Simulation summary

r2SCAN gives a neutral oxygen-site vacancy in BiTa₃O₉ (P2₁/m) (4f site (0.27, 0.54, 0.47), under O-rich conditions) a formation energy of 5.0 eV.
r²SCAN with HSE06 band edges predicts that a magnesium dopant on an aluminum site in Zn₃GaAlSe₆ (R3) (remark: further charges may be stable) has a number of unpaired electrons in the 0 charge state of 1 and a number of unpaired electrons in the -1 charge state of 0.00.
r2SCAN predicts that a (101̄0)-oriented B82-Zr₂Al surface (P6₃/mmc) (top layer a half layer of Zr, then ZrAl) has a surface energy γ of 1.9 J/m².
r2SCAN predicts that a dilute Si solute in Hf3Zn3N (Fd-3m) (remark: it replaces Zn; with a chemical potential of -0.34 eV for the replaced atom) has a solution energy E_sol (elemental solute reference) of -0.66 eV.
r²SCAN with HSE06 band edges gives N on O's site in LaBiCu2O2S2 (P4mm) (in the growth that favours it most) a defect formation energy E^f for a mid-gap Fermi level of 2.67 eV.
r²SCAN+rVV10 gives WMoTe₄ (Cm) an average volume per atom of 26 A^3/atom.
HSE06 gives F on O's site next to Ge on La's site in hexagonal La2O3 (P-3m1) a total magnetic moment in charge state +2 of 0 μB, a total magnetic moment in charge state 0 of 0 μB and a total magnetic moment in charge state -4 of 0 μB.
r²SCAN+rVV10 predicts that a (102)-oriented Cu₃In₃SiSe₈ surface (P4̄) (top layer Se, then Cu and In₂Se₃, from the bulk band edges) has an IP of 5.5 eV.
r2SCAN predicts that the (130) surface of ScAlGe (Cmcm) (ending in Ge over Sc) has an E_vac − E_F of 4.2 eV.
r2SCAN predicts that a (001)-oriented lead titanium oxide surface (P2₁/m) (top layer O, then O and Pb, from the bulk band edges) has an IP of 5.5 eV. As measured, PbTiO3 (P4mm) has an ionisation energy of 6.9 eV (valence band maximum relative to vacuum).
r2SCAN gives a (213̄1)-oriented V₃AsTe₃ surface (P6₃/m) (top layer V, then Te) a local magnetic moment of the topmost V atoms of 0.73 μB.
DD-RSH-CAM predicts that a tin dopant on an indium site in In₃AlAs₄ (P4̄3m) (remark: further charges may be stable) has a (+/0) defect level above the top of the valence band of 1.14 eV and a (+/0) defect level below the bottom of the conduction band of 0.00 eV.
r2SCAN predicts that a (101)-oriented praseodymium oxytelluride surface (I4/mmm) (top layer Pr, then O) (remark: 4f levels left out) has a direction-averaged surface stress (tensile positive) of 0.4 N/m.
r²SCAN+rVV10 predicts that Mn as a dilute alloying solute in Sb₈Te₉ (R3̄m) (remark: it replaces Sb; with a chemical potential of -0.02 eV for the replaced atom) has a solution energy E_sol (elemental solute reference) of -0.96 eV.
HSE06 gives a (010)-oriented lead zirconate titanate 50/50 surface (Cm) (top layer a half layer of O, then Pb₂ZrTiO₂, from the bulk band edges) an IP of 6.7 eV.
r²SCAN with HSE06 band edges gives a fluorine dopant on a sulfur site in BaPd₂S₄ (P2₁/m) (at (0.8, 0.25, 0.51) on a 2e lattice site) a ZPL position for hole capture by a center of charge -1 of 0.93 eV, a relaxation energy for hole capture in charge state -1 of 0.34 eV, a ⟨ħω⟩ (h⁺ capture, initial q = -1) of 15 meV, a lower-bound Huang-Rhys factor for capture of a hole by the defect with charge -1 of 22.4, a classical barrier height E_b for nonradiative h⁺ capture at q = -1 of 0.26 eV and an emission peak energy for radiative hole capture in charge state -1 of 0.60 eV.
r²SCAN with HSE06 band edges gives a scandium interstitial in CaFe2O4-type strontium scandate an emission FWHM at room temperature for hole capture in charge state +2 of 0.66 eV.
r2SCAN predicts that a neutral barium-site vacancy in BaSc₂Si₃O₁₀ (P2₁/m) (barium chemical potential at its upper limit) has a formation energy of 11.2 eV.
r²SCAN with HSE06 band edges predicts that an indium dopant on a cadmium site in Mg₄CdS₅ (I4̄m2) (in the growth limit that most favours this defect) (remark: further charges may be stable) has a defect formation energy E^f for a mid-gap Fermi level of -0.26 eV.
r²SCAN+U gives the (100) surface of VSiO(PO4)2 (P4/ncc) (ending in half a plane of O over P, half a plane of O, O, O, VSiO, O, O, 2 O, P, P, 2 O and O) a local magnetic moment of the topmost V atoms of 0.72 μB.
r²SCAN with HSE06 band edges predicts that a zirconium dopant on a scandium site in CuScHfS₄ (Imma) (in the growth limit that most favours this defect) (remark: further charges may be stable; Its formation energy is below zero at every Fermi level, so either the crystal takes up this defect in bulk, or a competing phase that would limit it isn't listed) has an energy of formation for net charge +1 with the electron chemical potential at the VBM of -1.04 eV and an energy of formation for net charge 0 with the electron chemical potential at the VBM of -0.15 eV.
r²SCAN with HSE06 band edges predicts that antisite cadmium on the uranium sublattice in Na₄CdU₃N₈ (R3̄m) (in equilibrium with the competing phases the host would decompose into) (remark: further charges may be stable) has an energy of formation for net charge -4 with the electron chemical potential at the VBM of 7.96 eV.
r²SCAN on a learned potential's paths predicts that Ca migration by the vacancy mechanism in antiperovskite Ca3SnO (Pm-3m) (charge: 2, path: the easiest) has a migration energy of 0.83 eV.
r²SCAN+rVV10 predicts that Ag and Hg on each other's sites in AgHg2InTe4 (I-42m) (charge: 0) has a defect formation energy E_form of a closely spaced antisite pair of 0.13 eV.
r²SCAN with HSE06 band edges predicts that N on O's site in pyrite-type SnO2 (Pa-3) (in the growth that favours it most) (remark: further charges may be stable) has an energy of formation for net charge +3 with the electron chemical potential at the VBM of -1.19 eV, an energy of formation for net charge +2 with the electron chemical potential at the VBM of 0.07 eV, an energy of formation for net charge +1 with the electron chemical potential at the VBM of 1.16 eV, an energy of formation for net charge 0 with the electron chemical potential at the VBM of 2.91 eV and an energy of formation for net charge -1 with the electron chemical potential at the VBM of 5.54 eV.
r2SCAN predicts that a (110)-oriented NiGaCr₄S₈ surface (F4̄3m) (top layer S (out of CrS₂), then CrS (out of CrS₂), NiGaCr₂S₄ and CrS₂, from the bulk band edges) has an electron affinity of 5.0 eV.
r2SCAN predicts that a complex of a zinc dopant on a gallium site and a germanium dopant on a gallium site in alpha-gallium mononitride has a binding energy E_b for (Ge_Ga–Zn_Ga) (q = 0) formed from Ge_Ga (q = +1) + Zn_Ga (q = -1) (> 0 is attractive) of 0.51 eV.
r²SCAN+U gives a random solid solution of Ba₂V₀.₂₅Fe₀.₇₅O₄ (P2₁/c) an average magnitude of the local Fe spin moment (atomic spheres) of 3.24 μB and an average magnitude of the local O spin moment (atomic spheres) of 0.10 μB.
r²SCAN with HSE06 band edges predicts that a chlorine dopant on an oxygen site in Li₄UO₅ (I4/m) (site multiplicity 8, Wyckoff letter h, frac. coords 0.09 0.71 0) has a ZPL position for hole capture by a center of charge 0 of 2.60 eV, a relaxation energy for hole capture in charge state 0 of 0.78 eV, a ⟨ħω⟩ (h⁺ capture, initial q = 0) of 86 meV, a lower-bound Huang-Rhys factor for capture of a hole by the defect with charge 0 of 9.2, a classical barrier height E_b for nonradiative h⁺ capture at q = 0 of 1.05 eV and an emission peak energy for radiative hole capture in charge state 0 of 1.81 eV.
r²SCAN+rVV10 with HSE06 band edges predicts that a boron-site vacancy in boron disulfide (P2₁/c) (at (0.02, 0.13, 0.25) on a 4e lattice site) has a luminescence band width at room temperature for capture of an electron by the defect with charge 0 of 0.39 eV.
r²SCAN+rVV10 with HSE06 band edges gives a carbon-site vacancy in C₁₄H₁₂Ag₂N₈S₂ (Aea2) (Wyckoff site 8b, x = 0.03, y = 0.22, z = 0.34, at equilibrium with the host's decomposition phases) a defect formation energy E^f for a mid-gap Fermi level of 1.55 eV.
DD-RSH-CAM predicts that antisite tellurium on the zinc sublattice in Zn₂TeSe (I4̄2d) has a (-/2-) defect level above the top of the valence band of 2.12 eV and a (-/2-) defect level below the bottom of the conduction band of 0.68 eV.